With r2SCAN, we obtain for La2Al3Ge4 in Cmce, no. 64 a mean net atomic charge of La from Bader analysis of 1.42 e, a mean net atomic charge of Al from Bader analysis of 1.33 e and a mean net atomic charge of Ge from Bader analysis of -1.70 e.

With r2SCAN, we obtain for MgIr2In2 in Immm, no. 71 a mean net atomic charge of Mg from Bader analysis of 1.60 e, a mean net atomic charge of Ir from Bader analysis of -1.43 e and a mean net atomic charge of In from Bader analysis of 0.63 e.

Calculations on RaCeMn2O5 in P4/mmm, no. 123 with r²SCAN+U yield a net spin moment of 0.08 μ_B/atom.

Calculations on La6RuPt3 in P21/c with r2SCAN yield a formation energy from the elements of -0.85 eV per atom.

With HSE06, we obtain for Cu2P7 in C2/m, no. 12 a theoretical E_gap of 1.28 eV.

With r²SCAN+rVV10, we obtain for Cu3AsTe4 in Pmn21, no. 31 a Fermi-level DOS projected onto Cu 3d orbitals (per eV per Cu atom) of 0.21, a Fermi-level DOS projected onto As 4s orbitals (per eV per As atom) of 0.21, a Fermi-level DOS projected onto As 4p orbitals (per eV per As atom) of 0.085, a Fermi-level DOS projected onto Te 5s orbitals (per eV per Te atom) of 0.011 and a Fermi-level DOS projected onto Te 5p orbitals (per eV per Te atom) of 0.51.

Calculations on Hf2Ir in Fd-3m, no. 227 with r2SCAN yield an electron occupation of the 5d subshell per hafnium atom of 3.0, a normalized first moment of the occupied Hf 5d projected density of states about EF of -2.53 eV, an electron occupation of the 5d subshell per iridium atom of 7.9 and a normalized first moment of the occupied Ir 5d projected density of states about EF of -3.32 eV.

With r2SCAN, we obtain for Ta2Ru5As in Pbam, no. 55 a R(450 nm) of 57 %, a R(550 nm) of 54 %, a R(633 nm) of 54 % and a R(650 nm) of 54 %.

Calculations on V4GeC2 in R-3m, no. 166 with r2SCAN yield an imaginary part of the interband dielectric function at 0.5 eV of 64, an imaginary part of the interband dielectric function at 0.75 eV of 41, an imaginary part of the interband dielectric function at 1 eV of 37, an imaginary part of the interband dielectric function at 1.25 eV of 34, an imaginary part of the interband dielectric function at 1.5 eV of 34 and an imaginary part of the interband dielectric function at 2 eV of 29.

Calculations on Sr6InGe2 in Immm, no. 71 with r2SCAN yield a formation energy from the elements of -0.52 eV per atom.

With r2SCAN, we obtain for Nb2Pt2InAl in Pm, no. 6 an E_hull of 21 meV per atom, a cohesive energy per atom of 5.71 eV per atom, a ρ_calc of 10.29 g/cm^3 and a formation energy with SOC of -0.682 eV per atom.

Calculations on Pd6Ge2Sb in P-62m, no. 189 with r2SCAN yield an electric field gradient (EFG) Vzz at germanium nuclei of 11.0 ×10²¹ V/m², an EFG asymmetry parameter η at the Ge site of 0.00, a Ge quadrupolar coupling magnitude of 52.1 MHz, a highest-frequency Ge NQR line of 8.68 MHz, an electric field gradient (EFG) Vzz at antimony nuclei of 11.6 ×10²¹ V/m² and an EFG asymmetry parameter η at the Sb site of 0.00.